rhombohedral C (R3̄) by DFT (PBE) -> energy difference ΔE relative to the diamond-type (A4) structure 818.7 meV/atom
cubic Si (Ia3̄) by PW91 -> energy difference ΔE relative to the diamond-type (A4) structure 163.6 meV/atom
R8 Sn (R-3) by PET-MAD-S 1.6 (machine-learned potential) -> energy difference ΔE relative to the diamond-type (A4) structure 93.83 meV/atom